Simulation summary

Compound  System  Theory  Remark  Result
Ba-doped monoclinic HfO2 (P21/c) with Ba on 3.12% of cation sites and charge-compensating vacancies on 1.56% of O sites  epitaxially strained to the (111) plane of the polar phase at 0% biaxial strain, in its own lowest-energy orientation, single Hf31BaO63 SQS  r²SCAN+rVV10  the monoclinic phase is strongly distorted  CN_eff(Ba) 5.9; average bond distance of Ba to its bonded neighbors 2.544 Å; CN_eff(Hf) 6.1; average bond distance of Hf to its bonded neighbors 2.110 Å; CN_eff(O) 3.1; average bond distance of O to its bonded neighbors 2.115 Å
zinc(II) oxide  nickel substitutional on zinc (Ni(Zn)), q = +1, S = 3/2, without phonon–carrier scattering, n_def = 1×10²⁰ cm⁻³  HSE06 (partly with r²SCAN force constants) + T-matrix and Boltzmann transport  the same calculation in r2SCAN missed its lab check on dopants that give free carriers; the defect's scattering is probably a little low; leaves out scattering by the defect's spin or reorientation  average phonon-defect scattering rate at 1.5 THz 0.37 ns⁻¹; average phonon-defect scattering rate at 2 THz 1.2 ns⁻¹; average phonon-defect scattering rate at 3 THz 8.6 ns⁻¹; average phonon-defect scattering rate at 4 THz 17 ns⁻¹